Zr(CH3)2Cp2 adsorbed on Al-terminated D023-ZrAl3(110) / detailed balance with unit sticking on rev-vdW-DF2 (remark: this method missed its lab check on binding energies) / base-10 logarithm of the desorption rate constant in s⁻¹ at 200 °C 11.0 / base-10 logarithm of the desorption rate constant in s⁻¹ at 300 °C 12.2 / base-10 logarithm of the desorption rate constant in s⁻¹ at 400 °C 13.0
dmbd adsorbed on Al/Ru-terminated RuAl(110), dmbd: 2,3-dimethylbutadiene / detailed balance with unit sticking on RPBE//rev-vdW-DF2 (remark: the same calculation in rev-vdW-DF2 missed its lab check on binding energies) / base-10 logarithm of the desorption rate constant in s⁻¹ at 200 °C 10.7 / base-10 logarithm of the desorption rate constant in s⁻¹ at 300 °C 12.0 / base-10 logarithm of the desorption rate constant in s⁻¹ at 400 °C 12.9
tmeda adsorbed on Al-terminated Ni2Al3(10-11), tmeda: tetramethylethylenediamine / detailed balance with unit sticking on r2SCAN+rVV10//rev-vdW-DF2 (remark: the same calculation in rev-vdW-DF2 missed its lab check on binding energies) / base-10 logarithm of the desorption rate constant in s⁻¹ at 200 °C 1.6 / base-10 logarithm of the desorption rate constant in s⁻¹ at 300 °C 4.6 / base-10 logarithm of the desorption rate constant in s⁻¹ at 400 °C 6.7
AlH2(N(CH3)2) adsorbed on Al/Cu-terminated η2-CuAl(001) (axes b < c < a) / detailed balance with unit sticking on r2SCAN+rVV10//rev-vdW-DF2 (remark: the same calculation in rev-vdW-DF2 missed its lab check on binding energies) / base-10 logarithm of the desorption rate constant in s⁻¹ at 200 °C -11.7 / base-10 logarithm of the desorption rate constant in s⁻¹ at 300 °C -6.5 / base-10 logarithm of the desorption rate constant in s⁻¹ at 400 °C -2.9
AlFI₂ adsorbed on the Al-terminated NiAl(100) surface / detailed balance with unit sticking on optB88-vdW//rev-vdW-DF2 (remark: the same calculation in rev-vdW-DF2 missed its lab check on binding energies) / base-10 logarithm of the desorption rate constant in s⁻¹ at 200 °C -14.6 / base-10 logarithm of the desorption rate constant in s⁻¹ at 300 °C -9.1 / base-10 logarithm of the desorption rate constant in s⁻¹ at 400 °C -5.3